DFT results

LC-ωPBE-D3(BJ)/SMD//B3LYP-D4 run on Cl2-induced oxidation in water of the Ge–Si linkage in a GeH2(SiH3)–SiH3 cluster representing SiGe, 3 further explicit waters, etchant at 1 mol/L, one-step oxidation (remark: this method missed its lab check; the change with temperature is unreliable; ωB97M-V's barriers for Ge and SiGe are far above those from measured etch rates) finished: log10 of the Eyring rate per bond in s⁻¹ (80 °C, 1 mol/L of etchant) = -6.2
LAK run on tetragonal lanthanum iridium silicide LaIrSi3 [I4mm, #107], r2SCAN structure finished: ballistic conductance per area (across the (001) plane) = 0.386 ×10¹⁵ S/m², ballistic conductance per area (across the (100) plane) = 0.373 ×10¹⁵ S/m², ballistic conductance per area (across the (110) plane) = 0.383 ×10¹⁵ S/m², ballistic conductance per area (across the (101) plane) = 0.390 ×10¹⁵ S/m², ballistic conductance per area (across the (111) plane) = 0.382 ×10¹⁵ S/m²
RPBE on r2SCAN geometries run on cubic Al [Fm-3m, #225], intrinsic stacking fault (ISF) on (111), in a short supercell (remark: the same calculation in r2SCAN missed its lab check on alloys) finished: fault energy = 118 mJ/m²
HSE06 ΔSCF on r2SCAN geometries run on rutile GeO2 [P4_2/mnm, #136], vacancy–aluminum complex (VO–AlGe), charge -1, atom: Ge with 5 O at 1.91 to 1.95 Å, 1.7 Å from the defect (remark: such values missed their lab check) finished: core-level Ge 2p binding-energy shift (relative to the perfect crystal) = -1.10 eV
binary-encounter-Bethe (BEB) theory on Hartree-Fock orbitals with an ωB97M-V threshold run on gaseous CrMe2, name: dimethylchromium (remark: not checked against measurements; its ionization threshold is unsure; Hartree-Fock's electronic state may differ from DFT's) finished: electron-impact ionization rate coefficient (Maxwellian electrons, kT = 2 eV) = 4.5e-16 m³/s, electron-impact ionization rate coefficient (Maxwellian electrons, kT = 3 eV) = 3e-15 m³/s, electron-impact ionization rate coefficient (Maxwellian electrons, kT = 5 eV) = 1.7e-14 m³/s, electron-impact ionization rate coefficient (Maxwellian electrons, kT = 10 eV) = 7.8e-14 m³/s
vdW-DF2 run on ClF3/Ir(111), clean surface, coverage 0.98 per nm², reacted: split into Cl (on Ir) and 3 × F (on Ir), 3 Cl-F bonds opened finished: shortest bond from adsorbate F to surface Ir = 2.00 Å
LAK on r2SCAN geometries run on amorphous InGaZnO4, Zn atom (bonded to 3 O; to 4 O without the defect; 3.97 Å from the defect) at interstitial H (charge -1; as a hydroxyl; nearest metals Ga at 2.3 Å, In at 2.4 Å, Ga at 2.4 Å, Ga at 2.6 Å and In at 3.0 Å) (remark: such values missed their lab check; a learned potential made the glass; metals trap two of the electrons, and in HSE06 such forms are almost never as stable as charge +1; includes a lasting rearrangement of the glass) finished: quadrupole coupling C_Q of ⁶⁷Zn = -45.9 MHz
LDA on r2SCAN+rVV10 geometries run on a shorted capacitor of tetragonal (P4mm) BaTiO3 (001) between TiN(001) electrodes, 16 cation planes thick, ending in TiO2 below and BaO above, rock-salt TiN strained to fit the film, abrupt single-domain model, polarized away from the top interface (remark: the same calculation in HSE06 missed its lab check; the electrode is strained by up to 6.1%; carriers spilled into the film in r2SCAN+rVV10, so barriers and fields reflect a pinned band edge, not the interface; rough, as the potential in the film isn't linear) finished: electron barrier (interface that the polarization points away from) = -0.53 eV, electron barrier (interface that the polarization points toward) = -0.09 eV, hole barrier (interface that the polarization points away from) = 2.31 eV, hole barrier (interface that the polarization points toward) = 1.87 eV
r2SCAN+rVV10 run on clean InP(110), reaction Hf(NMe2)4 → Hf(NMe2)3* + NMe2* (dissociative adsorption), 1.47 nm² cell (remark: the saddle may be that of another motion) finished: Bader charge of the reacting In atom at the transition state = 1.14 e, Bader charge of the reacting P atom at the transition state = -1.21 e, Bader charge of the reacting Hf atom at the transition state = 2.29 e, Bader charge of the reacting N atom at the transition state = -1.18 e
RPBE ΔSCF on r2SCAN+rVV10 geometries run on bare C54-TiSi2(001), surface Ti atom (bonded to 8 Si, and to In of the adsorbate; 0.1 Å below the adsorbate-free surface's top heavy atom) beside reacted InMe3 (split into C2H6In (on Si and Ti) and CH3 (on Si)), coverage 0.64 per nm² (remark: its lab check passed, but had no case like this; the thin slab distorts; the surface is metastable, as it has a lower form; other products may be lower) finished: core-level Ti 2p3/2 binding-energy shift (relative to the substrate's own line) = 0.44 eV
DFT (r2SCAN) run on Ga dangling bond (backed by three N) with added F near the interface of SiO2 on the polar faces of Al0.25Ga0.75N, 0.5 Å into the Al0.25Ga0.75N from interface 1, the metal face, (0001), of Al0.25Ga0.75N against SiO2 (remark: one site in one model; one charge is only metastable; a lower structure may be missing; the passivant doesn't stay bonded at the defect; the defect moves or rebonds away from this site; the same calculation in HSE06 missed its lab check) finished: transition level above valence band of Al0.25Ga0.75N (0/-1) = 3.06 eV, transition level above valence band of Al0.25Ga0.75N (-1/-2) = 3.64 eV
PBEsol ΔSCF on r2SCAN+rVV10 geometries run on hydroxyl-covered (0001) face of alpha-Al2O3 bearing 15.3 bridged OH groups per square nanometre, Zr atom (in C4H12N2Zr; bonded to 2 N, and to 3 O of the surface) of the adsorbed product of the step O-H* + O-Zr(NMe2)3* → (O)2Zr(NMe2)2* + HNMe2 (earlier: Zr(NMe2)4 binds at O-H and loses NMe2 as HNMe2), coverage 0.73 per nm² (remark: its lab check passed, but had no case like this; its calibration, in a metal, may not carry over; the product may have lower forms; less sure for a transition metal in a compound) finished: core-level Zr 3d5/2 binding energy (from the vacuum level of the adsorbate-free surface, calibrated to one measured line) = 184.58 eV
rev-vdW-DF2 run on reaction iPr-amd* → CH3CH(CH3)NCCH3* + CH3CH(CH3)N* on Si-terminated CoSi2(111), iPr-amd: N,N'-diisopropylacetamidinate finished: C-N distance in the transition state (breaking bond) = 1.86 Å, magnitude of the transition state's imaginary frequency (rigid slab) = 290 cm-1, net Bader charge on the adsorbate in the transition state = -1.64 e, zero-point correction to the forward barrier = -0.10 eV
r2SCAN+rVV10 run on Pca2_1 ZrO2 (110) slab in vacuum (4 cation layers), polar axis c, bare (remark: this method missed its lab check) finished: change from the bulk in the spacing between cation layers 1 and 2 (counted from the surface, mean of both faces) = -22.8 %, change from the bulk in the spacing between cation layers 2 and 3 (counted from the surface, mean of both faces) = 16.0 %
transition-state theory on ωB97M-V//r2SCAN+rVV10 run on amorphous Ta2O5 with 4.7 OH per nm², reaction C4H12NSi* + H2 → C4H13NSi + H* at a full inhibitor layer of bis(dimethylamino)dimethylsilane (bound by SiMe2(NMe2)2 + H* → SiC4H12N* + C2H7N; 3.1 per nm²), 1.27 nm² cell, gas at 10 Pa (remark: r2SCAN+rVV10 missed its lab check on layers' densities and losses; from a constrained structure, not a true saddle; one patch of a glass that a learned potential made; the loss may only thin the layer; the slab has a lower form; with estimated vibrations) finished: log10 of the net rate per site in s⁻¹, ignoring competing reactions (150 °C) = -27.6, log10 of the net rate per site in s⁻¹, ignoring competing reactions (250 °C) = -21.6, log10 of the net rate per site in s⁻¹, ignoring competing reactions (350 °C) = -17.5, log10 of the net rate per site in s⁻¹, ignoring competing reactions (450 °C) = -14.5
ωB97M-V//ωB97X-D3(BJ) run on the gas-phase dissociative ionization e⁻ + WO(NH2) → WO⁺ + NH2 + 2 e⁻ (remark: not checked against measurements) finished: thermochemical threshold energy at 0 K = 11.91 eV
ωB97M-V//PBE0-D3(BJ) run on gaseous Ag(C5Me5) finished: ground-state spin multiplicity = 1
ωB97M-V//r2SCAN+rVV10 run on bare GaAs(001)-β2(2×4), reaction SiH4(g) → SiH3* + H* (dissociative adsorption) at the two atoms of one dimer (bare As and bare As), the dimer is a top one, 2.55 nm² cell (remark: r2SCAN+rVV10 missed its lab check on barriers; a lower path may exist) finished: activation barrier (from the adsorbed state) = 2.54 eV, transition-state energy (relative to the separated reactants) = 2.13 eV, reverse barrier = 1.66 eV, overall barrier (largest rise from any state to a later one) = 2.54 eV
PBEsol + Boltzmann transport with a constant mean free path run on tetragonal calcium platinum arsenide CaPtAs [I4_1md, #109], r2SCAN structure (remark: the same calculation in r2SCAN missed its lab check; so anisotropic that a polycrystal's value can lie far from the mean) finished: apparent carrier density from the size of the mean Hall coefficient at 295 K = 1.86 ×10²² cm⁻³, Hall mobility at 295 K per nm of mean free path = 1.40 cm²/(V s)
hybrid DFT (HSE06) run on a-HfO2 on a-In3GaZn2O8, In atom (bonded to 5 O at 2.06 to 2.25 Å; 4.7 Å into the amorphous In3GaZn2O8 from the interface) in a stack (remark: one small model of the interface) finished: intrinsic-atomic-orbital (IAO) charge of In (ground state) = 1.25 e
RPBE run on Ti5Si3 [P63/mcm], interstitial Si (remark: not checked against measurements; uses lower magnetic states in which it wasn't relaxed) finished: effective formation energy (stoichiometric crystal at 300 °C) = 1.46 eV
detailed balance with unit sticking on optB88-vdW//rev-vdW-DF2 run on SiCl2* on the Si-terminated hexagonal MoSi2(10-11) surface (remark: the same calculation in rev-vdW-DF2 missed its lab check on binding energies; some starts fell apart, so it may be short-lived) finished: log10 of the desorption rate constant in s⁻¹ (200 °C) = -7.3, log10 of the desorption rate constant in s⁻¹ (300 °C) = -3.1, log10 of the desorption rate constant in s⁻¹ (400 °C) = -0.1
rev-vdW-DF2 run on dissociation of adsorbed AlH(CH3)Cl into AlH(CH3)* and Cl* on Al-terminated θ-CuAl2(001) finished: Al-Cl distance in the transition state (breaking bond) = 3.05 Å, magnitude of the transition state's imaginary frequency (rigid slab) = 16 cm-1, net Bader charge on the adsorbate in the transition state = -1.02 e, zero-point correction to the forward barrier = -0.02 eV
scalar-relativistic ωB97M-V run on single gas-phase pair of neutral P and Os atoms, lowest electronic state found, classical scattering by the repulsive part of the potential, by centre-of-mass energy (remark: not checked against measurements) finished: momentum-transfer cross section (at 100 eV) = 3.92 Å², momentum-transfer cross section (at 300 eV) = 2.48 Å², momentum-transfer cross section (at 1000 eV) = 1.32 Å², momentum-transfer cross section (at 3000 eV) = 0.674 Å²
DFT (r2SCAN) run on anosovite-type Ta3N5, chromium substituting for tantalum (CrTa), on the 8f site with 6 N neighbours at a mean 2.09 Å finished: local moment on the Cr atom (charge -2, in its PAW sphere) = 2.55 μB
a collision-limit estimate on CCSD(T)//PBE0-D3(BJ) run on the gas-phase reaction [LuMe3]2 → 2 LuMe3 (remark: not checked against measurements) finished: log10 of an upper bound on the high-pressure rate constant in s⁻¹ (200 °C) = -6.5, log10 of an upper bound on the high-pressure rate constant in s⁻¹ (300 °C) = -2.1, log10 of an upper bound on the high-pressure rate constant in s⁻¹ (400 °C) = 1.0
LAK on r2SCAN geometries run on amorphous multicomponent oxide with In, Ga and Zn cations in a mole ratio of 5:1:3, In atom (neighbours O at 2.04, 2.07, 2.11, 2.17 and 2.56 Å; nearest metal Ga at 3.22 Å; 2.47 Å from the defect) at an O vacancy (charge +2; the missing O was bonded to 3 In; nearest metals In at 2.1 Å, In at 2.4 Å, In at 2.5 Å, Ga at 3.1 Å and Zn at 3.5 Å) (remark: such values missed their lab check, which had only other elements; a learned potential made the glass) finished: quadrupole coupling C_Q of ¹¹⁵In = 297 MHz, field-gradient asymmetry η = 0.30
scalar-relativistic r2SCAN run on single gas-phase pair of neutral Si and W atoms, lowest electronic state found finished: energy of the next electron configuration found above the lowest (1.6 Å apart) = 0.91 eV, energy of the next electron configuration found above the lowest (1.8 Å apart) = 0.22 eV, energy of the next electron configuration found above the lowest (2 Å apart) = 0.06 eV, energy of the next electron configuration found above the lowest (2.2 Å apart) = 0.20 eV
DFT (r2SCAN) run on ferroelectric LiTaO3, hafnium substituting for lithium (HfLi) finished: distance from the Hf atom to its nearest neighbour, O (charge +3) = 2.02 Å, displacement of the Hf atom from the lattice site (charge +3) = 0.02 Å
optB86b-vdW run on an antiparallel bilayer of SnS2 on GaSe sliding from AbbA BaC to AbbA CbA stacking, sites lettered from the bottom, anions in capitals, strained to a common lattice (remark: not checked against measurements) finished: lattice constant = 3.721 Å, change in the electrostatic potential step (vacuum above minus below) = 0.3 mV, switchable 2D polarization (half the magnitude of the change in the vertical dipole per area) = 0.001 pC/m
ωB97M-V//ωB97X-D3(BJ) run on gas-phase reaction e + ZnH(SH) → Zn(SH) + H⁺ + 2e (remark: not checked against measurements) finished: thermochemical threshold energy at 0 K = 16.82 eV
hybrid DFT (HSE06) run on β-Si3N4 [P6_3/m, #176], manganese interstitial migration, path: the lowest for long-range travel along one line, charge 0 (remark: the supercell may bias an open shell's anisotropy; not checked against measurements) finished: slope of the migration barrier with tensile biaxial strain in the (001) plane = -70 meV/%, slope of the migration barrier with tensile strain under uniaxial stress along [100] (minimum over orientations) = -59 meV/%, slope of the migration barrier with tensile strain under uniaxial stress along [100] (maximum over orientations) = 1 meV/%